Computed values

Hf2ZrTiN4 in R-3m, (11-20) surface, 4.7 Å film by optPBE-vdW → computed electronic band gap 0.0 eV
Ta4MoRuC2N4 in Cm, monoclinic by HSE06 → computed electronic band gap 0.0 eV